First-principles data

FeCo2Ni (space group R3m, no. 160), (11-20) surface, t_film = 7.4 Å by BLYP (remark: doubtful: it includes the strain energy of another functional's geometry) → specific surface energy 2.03 J/m^2
Cd3STe2 (space group P3m1), neutral Cd vacancy (site 4 of 6), 48-atom cell, from the pure elements by MACE-MPA-0 (machine-learned potential) → ΔE_f 1.59 eV
Ti2CoPd (space group Cmmm, no. 65) by mBEEF → DOS within ~0.4 eV of E_F 1.116 states/eV per atom
Hf2TiNi2 (space group Immm, no. 71), (001) surface, t_film = 8.4 Å by PBEsol+DMFT → maximum dynamically screened moment of a d shell in the paramagnetic state 0.298 Bohr magnetons, largest unscreened (instantaneous) d-shell local moment 1.652 Bohr magnetons, quasiparticle mass enhancement factor m*/m_b 1.130
CaInN, (100) film, about 11 Å thick (on the ordered crystal's own axes), with Ag for the outermost In by HISS → computed band gap 0.00 eV
HfZr2TaSe8 (space group P2/m), neutral Hf-on-Zr antisite (site 2 of 2), 24-atom cell by DFT-LDA → DOS within ~0.4 eV of E_F 0.329 states/eV per atom
Al5B20C2N23 (space group P1, no. 1), closely spaced dopants by CHGNet 0.3.0 (machine-learned potential) → pair interaction energy E_int (negative values indicate attraction) -0.598 eV
CaAl2B2O7 (space group R-3c, no. 167) by DFT (PBEsol) → formation energy from the elements -2.92 eV atom⁻¹
TiMn2Pt3 (space group Cmmm, no. 65) by PBEsol+DMFT (remark: not the ground state) → maximum dynamically screened moment of a d shell in the paramagnetic state 3.801 Bohr magnetons, largest unscreened (instantaneous) d-shell local moment 3.918 Bohr magnetons
Nb5Te4 (space group I4/m, no. 87), substitutional Y impurity at the Nb site (Y_Nb) (7-fold site), substituted fraction x = 1/15 by r2SCAN meta-GGA (remark: doubtful: the cells may differ in a second way, such as a distortion that only some of them made, so their differences needn't come from the stated change) → DOS within ~0.4 eV of E_F 0.421 states/eV per atom
Ti2WSi2 (space group P4/mbm, no. 127), (100) surface, t_film = 9.7 Å by vdW-DF-cx → DOS within ~0.2 eV of E_F 0.765 states/eV per atom
ordered In0.5Ga0.5As (space group R-3m, no. 166) by DFT (PBEsol) → unit cell dimension a 3.892 angstrom, c-axis length 18.81 angstrom